Computed values

Within PBEsol+DMFT, Fe4MnRuPt4Ni2 (No. 99) is found to have a maximum dynamically screened moment of a d shell in the paramagnetic state of 3.510 μB and a maximum instantaneous local moment of a d shell of 3.677 μB. Within PBEsol+DMFT, PdPtCu2O4 (No. 10) ([001] axis strained uniaxially by -2%) is found to have a maximum dynamically screened moment of a d shell in the paramagnetic state of 0.509 μB, a maximum instantaneous local moment of a d shell of 0.977 μB and a quasiparticle mass renormalization of 2.012. Pt3Pd2In (No. 70) was studied in PBEsol+DMFT, where its maximum dynamically screened moment of a d shell in the paramagnetic state equals 0.020 μB, its maximum instantaneous local moment of a d shell equals 0.707 μB and its quasiparticle mass renormalization equals 1.016. Within PBEsol+DMFT, W2Mo2SeTe7 (No. 8) (biaxially strained by +2% in the (100) plane) is found to have a maximum dynamically screened moment of a d shell in the paramagnetic state of 0.000 μB and a maximum instantaneous local moment of a d shell of 1.789 μB. Ti6CuTe2 (No. 189) (same cell size and shape as Zr6CuTe2) was studied in PBEsol+DMFT, where its maximum dynamically screened moment of a d shell in the paramagnetic state equals 0.379 μB, its maximum instantaneous local moment of a d shell equals 1.770 μB and its quasiparticle mass renormalization equals 1.413. Within PBEsol+DMFT, TaMo2Te6 (No. 187) is found to have a maximum dynamically screened moment of a d shell in the paramagnetic state of 0.019 μB, a maximum instantaneous local moment of a d shell of 1.794 μB and a quasiparticle mass renormalization of 1.003. PdPtBi2O8 (No. 10) (biaxially strained by -0.5% in the (100) plane) was studied in PBEsol+DMFT (remark: doubtful: the cells may differ in a second way, such as a distortion that only some of them made, so their differences needn't come from the stated change), where its maximum dynamically screened moment of a d shell in the paramagnetic state equals 0.206 μB and its quasiparticle mass renormalization equals 1.108. Within PBEsol+DMFT, IrCo4Ni3 (No. 12) is found to have a maximum dynamically screened moment of a d shell in the paramagnetic state of 1.026 μB, a maximum instantaneous local moment of a d shell of 1.692 μB and a quasiparticle mass renormalization of 2.387. Within PBEsol+DMFT, RhAl5 (No. 164) is found to have a maximum dynamically screened moment of a d shell in the paramagnetic state of 0.090 μB, a maximum instantaneous local moment of a d shell of 1.165 μB and a quasiparticle mass renormalization of 1.069. Within PBEsol+DMFT, VMoS2Te2 (R3m) (on the lattice of WMoS2Te2) is found to have a maximum dynamically screened moment of a d shell in the paramagnetic state of 0.669 μB, a maximum instantaneous local moment of a d shell of 1.930 μB and a quasiparticle mass renormalization of 1.631. Within PBEsol+DMFT, LiCoCl3 (No. 36) is found to have a maximum dynamically screened moment of a d shell in the paramagnetic state of 2.863 μB and a maximum instantaneous local moment of a d shell of 2.887 μB. MgMnRu4Ga2 (No. 123) (P4/mmm site ordering, fraction of unlike pairs = 67%) was studied in PBEsol+DMFT, where its maximum dynamically screened moment of a d shell in the paramagnetic state equals 2.783 μB and its maximum instantaneous local moment of a d shell equals 3.125 μB. Pt4PdNi7 (P-1) was studied in PBEsol+DMFT, where its maximum dynamically screened moment of a d shell in the paramagnetic state equals 0.387 μB, its maximum instantaneous local moment of a d shell equals 1.062 μB and its quasiparticle mass renormalization equals 1.921. LaNiO3 (Pm-3m) was studied in PBEsol+DMFT, where its maximum dynamically screened moment of a d shell in the paramagnetic state equals 0.481 μB, its maximum instantaneous local moment of a d shell equals 1.320 μB and its quasiparticle mass renormalization equals 2.488. Within PBEsol+DMFT, VFeIrNi (Pmmm) (+1% biaxial strain in the (001) plane) is found to have a maximum dynamically screened moment of a d shell in the paramagnetic state of 1.069 μB, a maximum instantaneous local moment of a d shell of 2.055 μB and a quasiparticle mass renormalization of 2.041. Within PBEsol+DMFT, MnBSbO (No. 26) (same cell size and shape as MnBAsO) is found to have a maximum dynamically screened moment of a d shell in the paramagnetic state of 3.787 μB and a maximum instantaneous local moment of a d shell of 3.908 μB. Within PBEsol+DMFT, IrPtNi3Al5 (No. 99) (biaxially strained by -1.2% in the (001) plane) is found to have a maximum dynamically screened moment of a d shell in the paramagnetic state of 0.058 μB, a maximum instantaneous local moment of a d shell of 0.943 μB and a quasiparticle mass renormalization of 1.104. Within PBEsol+DMFT, InMnVF6 (No. 149) ([11-20] axis strained uniaxially by -2.4%) is found to have a maximum dynamically screened moment of a d shell in the paramagnetic state of 4.912 μB and a maximum instantaneous local moment of a d shell of 4.921 μB. Within PBEsol+DMFT, GeMnSe4 (C2/m) is found to have a maximum dynamically screened moment of a d shell in the paramagnetic state of 3.026 μB and a maximum instantaneous local moment of a d shell of 3.285 μB. Within PBEsol+DMFT, Fe4Cd3Ge (No. 123) (same cell size and shape as Fe4Al3Ge) is found to have a maximum dynamically screened moment of a d shell in the paramagnetic state of 1.373 μB, a maximum instantaneous local moment of a d shell of 2.010 μB and a quasiparticle mass renormalization of 2.652. BaFeS2O8 (No. 164) ([0001] axis strained uniaxially by +0.75%) was studied in PBEsol+DMFT, where its maximum dynamically screened moment of a d shell in the paramagnetic state equals 3.871 μB and its maximum instantaneous local moment of a d shell equals 3.889 μB. CrAl2S4 (No. 2) was studied in PBEsol+DMFT, where its maximum dynamically screened moment of a d shell in the paramagnetic state equals 3.861 μB and its maximum instantaneous local moment of a d shell equals 3.961 μB. Mn6FeInO2 (No. 225) was studied in PBEsol+DMFT, where its maximum dynamically screened moment of a d shell in the paramagnetic state equals 3.678 μB and its maximum instantaneous local moment of a d shell equals 3.813 μB. CoV2Si2 (No. 127) was studied in PBEsol+DMFT, where its maximum dynamically screened moment of a d shell in the paramagnetic state equals 0.588 μB, its maximum instantaneous local moment of a d shell equals 1.966 μB and its quasiparticle mass renormalization equals 1.642.